First-principles data

According to r²SCAN with HSE06 band edges, a Sc antisite on the Ca site in CaS₄Sc₂ (space group Pnma) (in the growth that favours it most) has a formation energy (E_F = E_g/2) of 0.17 eV. At the r²SCAN level, a random alloy of YSi0.733Ga0.267 (space group Cmcm) shows an enthalpy of mixing of -12.3 meV per atom, a ΔH_mix/[x(1 − x)] of -0.126 eV per shared site, a net magnetic spin moment μ_spin of 0.00 Bohr magnetons per atom, a crystallographic density D_x of 4.77 g/cm³ and an excess volume relative to Vegard's law of 0.0 %. According to r²SCAN+U, a randomly substituted solid solution of GdₓY₁₋ₓVO₃ (x = 0.375) (space group Pnma) has an average first-neighbour Gd–O interatomic distance of 2.45 Å and an average first-neighbour Y–O interatomic distance of 2.43 Å. At the HSE06 level, the (101̄4) face of CaO₂V (space group R3̄m) (outermost layer CaO2V, subsurface CaO2V, from the bulk band edges) shows an ionisation energy of 2.35 eV. At the r²SCAN level, the (0001) face of C₂SiTi₃ MAX phase (outermost layer Si, subsurface Ti) shows a WF of 5.05 eV. As measured, C2SiTi3 (P63/mmc) has a work function of 5.07 eV. At the r²SCAN+rVV10 with HSE06 band edges level, Ru substituting for In in InP shows a number of unpaired electrons in the +1 charge state of 0.00, a number of unpaired electrons in the 0 charge state of 1 and a number of unpaired electrons in the -1 charge state of 0.00. At the r²SCAN level, a randomly substituted solid solution of NbₓTi₁₋ₓNiP (x = 0.5) (space group Pnma) shows an enthalpy of mixing of 1.7 meV per atom, a ΔH_mix/[x(1 − x)] of 0.021 eV per shared site, a net magnetic spin moment μ_spin of 0.00 Bohr magnetons per atom, a crystallographic density D_x of 7.03 g/cm³ and an excess volume relative to Vegard's law of 0.1 %. According to HSE06, a B antisite on the S site in B₂S₆Sr₃ (space group C2/c) (site 8f at 0.22 0.31 0.78) (remark: further charges may be stable) has a (0/-) thermodynamic transition level above the valence band edge of 2.58 eV and a (0/-) thermodynamic transition level below the conduction band edge of 0.72 eV. According to r²SCAN+rVV10 with HSE06 band edges, La substituting for Sr in Ca₂P₂Sr (space group P3̄m1) (in the growth that favours it most) has a formation energy E_f of the defect with charge +1 for a Fermi level at the top of the valence band of -1.38 eV and a formation energy E_f of the defect with charge 0 for a Fermi level at the top of the valence band of 0.82 eV. According to r²SCAN+rVV10 with HSE06 band edges, Al substituting for Zn in defect chalcopyrite Ga₂Te₄Zn (in the growth that favours it most) (remark: further charges may be stable) has a formation energy (E_F = E_g/2) of 0.26 eV. According to HSE06, In substituting for Cd in ordered CdSe₀.₂₅S₀.₇₅ (space group R3m) (site 3a at 0 0 0) has a (+/0) thermodynamic transition level above the valence band edge of 1.69 eV and a (+/0) thermodynamic transition level below the conduction band edge of 0.02 eV. According to r²SCAN, the (011̄2) face of CaF₆Pd (space group R3̄) (outermost layer F, subsurface 2 F, from the bulk band edges) has a CBM depth below vacuum of 6.48 eV. According to r²SCAN, the (101̄1) face of Fe₃Ni (space group R3̄m) (outermost layer FeNi, subsurface 2 Fe and, on the other side, outermost layer 2 Fe, subsurface FeNi) has an average surface formation energy of 2.57 J/m^2 and a mean surface stress (f_xx + f_yy)/2 (tension positive) of 1.9 N/m. According to r²SCAN, a randomly substituted solid solution of CuₓAg₁₋ₓAlS₂ (x = 0.625) (space group I4̄2d) has an E_form of -0.94 eV atom⁻¹. At the r²SCAN+rVV10 level, Ba₃Hf₂Se₇ (space group Cmmm) shows an exfoliation energy per unit area of 22.8 meV/Å², an energy cost per atom of exfoliating a layer of 51 meV per atom and an exfoliation energy for a more favorable stacking order of 48.9 meV/Å². According to r²SCAN with HSE06 band edges, S vacancy in KS2O3 (space group Cc) (site 4a at 0.38 0.14 0.84) (remark: further charges may be stable) has a (0/-) thermodynamic transition level above the valence band edge of 3.65 eV, a (0/-) thermodynamic transition level below the conduction band edge of 1.47 eV, a (-/2-) thermodynamic transition level above the valence band edge of 3.79 eV and a (-/2-) thermodynamic transition level below the conduction band edge of 1.32 eV.